Calculated properties

## Ni₃Sn₂Ir₄Te₆ (P3̄m1)
r²SCAN+rVV10 results
remark: the magnetic order is undecided
magnetic moment: 0.00 μB per atom

## Tl₄RhRu₃O₁₄ (Pmma)
r²SCAN results
theoretical density: 9.04 g/cm^3
energy above the lowest-energy combination of other phases: -15 meV atom⁻¹
cohesive energy per atom: 4.31 eV/atom
Fermi-level density of states: 0.29 per eV per atom

## Ba3Ca3IrGa2 (P-62m)
r²SCAN results
heat of formation: -0.20 eV/atom

## Re₃I₅Cl₄ (P2₁/m)
r²SCAN results
heat of formation: -0.45 eV/atom

## TiV19O20 (I4)
r²SCAN+U results
maximum magnetic moment on an individual atom: 2.21 μB
μ0M: 0.03 T

## BiInO2F2 (P2/c)
r²SCAN+rVV10 results
heat of formation: -2.17 eV/atom

## Mn₂TiN₃ (P4/mmm)
r²SCAN results
atomic volume: 9.4 A^3/atom

## LiSr₂(SO₄)₂(OH) (P3₁)
GGA-PBEsol results
theoretical density: 3.42 g/cm^3
energy above the lowest-energy combination of other phases: 47 meV atom⁻¹

## TmYBi2 (R-3m)
r²SCAN results
heat of formation: -1.08 eV/atom

## Ti8Pt8Si7As (F-43m)
GGA-PBEsol results
theoretical density: 9.17 g/cm^3
energy above the lowest-energy combination of other phases: 113 meV atom⁻¹
Fermi-level density of states: 0.35 per eV per atom

## MoB4 (P63/mmc)
r²SCAN+rVV10 results
shear modulus G: 228 GPa
Young's modulus E: 542 GPa

## Hf7Se12S2 (P-3)
a learned potential, on slabs that it relaxed and DFT didn't results
Wulff-averaged surface energy from slabs optimized by a machine learning interatomic potential without DFT relaxation: 0.28 J/m2
Wulff area fraction of the main facet family from slabs relaxed with a machine-learning potential but not with DFT: 75 %
equilibrium crystal shape (ECS) flatness (slabs relaxed by ML potential, not DFT): 5.85
Wulff shape elongation (MLIP-relaxed slabs, no DFT relaxation): 1
equilibrium morphology sphericity (slabs optimised by ML potential, not by DFT): 0.58

## Ca₃Al₂Ge₃O₁₂ garnet
r²SCAN results
atomic volume: 11.1 A^3/atom

## Ba₇Ru₈O₃₂ (P1)
r²SCAN results
remark: the magnetic order is undecided
magnetic moment: 0.13 μB per atom

## Nd₂NiIn (010) (Cmcm), without spin polarization
GGA-PBEsol results
surface formation energy: 0.87 J/m2

## Cs2Ac2Ta3NbO14 (P4mm)
HSE results
bandgap calculated with spin–orbit coupling (SOC): 3.07 eV

## Lu₃Mg₂GaGe₂O₁₂ (I4₁/a)
r²SCAN results
heat of formation: -2.87 eV/atom

## CaTiV₂O₇ (Pnma)
r²SCAN+U results
heat of formation: -2.91 eV/atom

## La₂NS (R3̄m)
r²SCAN results
theoretical density: 6.15 g/cm^3
energy above the lowest-energy combination of other phases: 5 meV atom⁻¹
cohesive energy per atom: 5.89 eV/atom
Fermi-level density of states: 0.40 per eV per atom

## Ni4PtB2S (I4/mcm), (112) surface, no spin
r²SCAN results
surface formation energy: 0.32 J/m2

## TaNbC (P3m1), dilute-limit Cu incorporation
GGA-PBEsol results
Cu solution energy E_sol: 2.81 eV
ΔH_sol(Cu) at saturation: 2.81 eV
Cu-induced volume change per dopant atom: -3.7 Å3
solution enthalpy difference (at saturation minus from the element): 0.00 eV

## MgMnAl4Te8 (P-4), (110) surface
r²SCAN results
r2SCAN E_ads(NH₃, molecular): -1.43 eV

## Zn₄Ti₃Ge₃O₁₆ (P1̄)
r²SCAN results
K0: 155 GPa

## MgRu3Os3Al2Si7 (P-1), (010) surface
r²SCAN+rVV10 results
semilocal EA: 4.21 eV
IE (semilocal DFT): 4.47 eV

## V₂W₂O₁₁ (001) (C2/m)
r²SCAN+rVV10 results
IE (semilocal DFT): 8.28 eV
semilocal EA: 6.90 eV

## Ge₆N₇ (P6/m)
r²SCAN results
atomic volume: 22.2 A^3/atom

## Zr₂Ti₂N₃ (Cmmm)
r²SCAN results
elongation ratio of the Wulff shape: 1.2
Wulff shape flatness: 1.03
Wulff area fraction of the main facet family: 69 %
weighted surface energy of the Wulff shape: 1.72 J/m2
5 nm particle formation energy: -1.552 eV/atom
sphericity (Wulff construction): 0.82

## MoRu (P3̄m1)
r²SCAN results
magnetic moment: 0.00 μB per atom

## Ba6PbGe14Si9O54 (Pm)
r²SCAN results
magnetic moment: 0.00 μB per atom

## MgIn2HfSe4 (P2/m)
HSE results
calculated direct band gap: 0.23 eV
bandgap calculated with spin–orbit coupling (SOC): 0.21 eV

## Y₂ThNi₂ (Immm)
r²SCAN results
calculated E_gap: 0.00 eV

## YPd₂Ga (101) (Pnma)
RPBE results
RPBE ΔE_ads(*O): -0.83 eV